Computed values

- AgPO3 (silver(I) metaphosphate) (space group P21/c, No. 14), silver interstitial migration, ion charge: 1, path: the easiest: r²SCAN on a learned potential's paths migration barrier 0.28 eV
- Ba2Ag(PO4)2(20-1) surface (space group C2/m, No. 12), Ba termination above O: DFT-r2SCAN tensile surface stress averaged over directions -0.1 N/m
- MgCdSn2P4 (space group I-4), (001) surface, ending in half a plane of CdSn over 2 P, from the bulk band edges: r²SCAN+rVV10 ionization potential 4.69 eV
- Cu2HgSiSe4 (space group Pmn21, No. 31), neodymium replacing mercury: DFT-HSE06 (remark: 4f levels left out) transition level above valence band (+1/0) 1.05 eV, transition level below conduction band (+1/0) 0.00 eV
- Ag2Ga2SeS3 (space group C2, No. 5): r²SCAN with HSE06 band edges p type limit above valence band -0.02 eV, n type limit below conduction band 0.52 eV
- orthorhombic La2TiO5, missing oxygen atom, Wyckoff position 4c at (0.26, 0.25, 0.38), growth conditions giving the defect its lowest formation energy: r²SCAN with HSE06 band edges (remark: further charges may be stable) formation energy with Fermi level in mid gap -2.38 eV
- YHfRu2(001) surface (space group P4/mmm, No. 123), half a plane of Y termination above Ru: DFT-r2SCAN outer atoms move out from slab middle (Y) -0.26 Å
- K3BAs2 (space group C2/c), (110) surface, ending in KAs over K: r²SCAN+rVV10 outer atoms move out from slab middle (K) 0.07 Å, outer atoms move out from slab middle (As) -0.21 Å
- C18H4CuF10N2O4 (space group P-1, No. 2): r²SCAN+rVV10 calculated layer band gap 1.77 eV, calculated layer least direct gap 1.82 eV
- Li5TaO5 (space group C2/m, No. 12), tantalum-on-lithium antisite defect, atomic position 4i: 0.29, 0, 0.15: r²SCAN with HSE06 band edges zero phonon line (hole capture at charge +3) 3.23 eV, relaxation energy (hole capture at charge +3) 1.29 eV, mean phonon energy (hole capture at charge +3) 64 meV, lower bound on the Huang Rhys factor (hole capture at charge +3) 20.1, classical barrier to nonradiative capture (hole capture at charge +3) 0.74 eV, emission peak if radiative (hole capture at charge +3) 1.94 eV
- Ba5Se4S (space group Immm, No. 71), lanthanum replacing barium, atomic position 4i: 0, 0, 0.4: DFT-HSE06 transition level above valence band (+1/0) 2.80 eV, transition level below conduction band (+1/0) 0.04 eV
- X1 phase yttrium monosilicate, native silicon interstitial: r²SCAN with HSE06 band edges (remark: further charges may be stable) emission width at 300 K (hole capture at charge -2) 0.64 eV